crystal	case	method	mean travel of the anions relative to the cations [Å]	effective charge of an anion over its travel [e]
ZrO2 (Pca2₁) doped with Ce at 12.5% of the cation sublattice	(111) film at 0% biaxial strain, one quasi-random Zr28Ce4O64 cell, uniform polarization reversal through the tetragonal structure	r2SCAN+rVV10	0.531	-1.95
ZrO2:(Ba,Nb) in the polar Pca2₁ phase, on 3.12% and 6.25% of cation sites respectively	stress-free, one quasi-random Zr29Nb2BaO64 cell, uniform polarization reversal through the tetragonal structure	r2SCAN+rVV10	0.581	-1.97
HfO2:(Sr,Mo) in the polar Pca2₁ phase, on 3.12% and 3.12% of cation sites respectively	stress-free, one quasi-random Hf30SrMoO64 cell, uniform polarization reversal with oxygen crossing the cation planes, through Pbcm	r2SCAN+rVV10	0.698	-2.04
HfO2:(Sr,W) in the polar Pca2₁ phase, on 3.12% and 3.12% of cation sites respectively	stress-free, one quasi-random Hf30SrWO64 cell, uniform polarization reversal with the polar and spacer layers swapping roles	r2SCAN+rVV10	0.568	-1.95